Computed values

- Ti6Bi7YO24 in P1: r2SCAN formation energy per atom -2.47 eV/atom